Simulation summary

Within PET-MAD-S 1.6 (machine-learned potential), ordered Sr1.75Ca0.25As (space group R3m) is found to have a lowest ω_opt(Γ) (< 0 if imaginary) of 58.15 cm⁻¹.
Ru1 V2 (space group I4/mmm) was studied in PBEsol (remark: without LO-TO splitting), where its top zone-centre optical mode equals 358 cm⁻¹.
Within HSE06, Rh1 V1 Zn1 (space group P4/nmm) ((001) in-plane biaxial strain of -3%, no out-of-plane cell relaxation) is found to have an E_strained − E_unstrained of 38.04 meV per atom and an avg. in-plane stress (+ = tension) of -16.23 GPa.
Pt2 Se4 Te2 Ti1 (space group P-3m1) (-1% [11-20] uniaxial strain) was studied in HSE06+D3(BJ), where its atomic volume equals 21.3 Å3/atom.
Within PBEsol, Al1 In1 O3 (space group P6_3/mmc) is found to have a ρ of 5.767 g/cc, a ⟨d_NN⟩ of 1.940 Å, a lattice parameter a of 3.256 Å, a unit cell dimension c of 11.91 Å and an average distance from the Al site to its 5 nearest neighbors of 1.881 Å.
Hf2 N1 Zr1 (space group Immm) was studied in HSE06 (remark: doubtful: it includes the strain energy of another functional's geometry), where its enthalpy of formation equals -0.94 eV per atom.
ordered Sr0.25Ca0.75Cl2 (space group Pm-3m) was studied in evGW@r2SCAN, where its computed energy band gap equals 8.45 eV.
Li3 Lu2 Pt3 Sc1 Si3 (space group Imm2) was studied in HSE06, where its enthalpy of formation equals -0.98 eV per atom.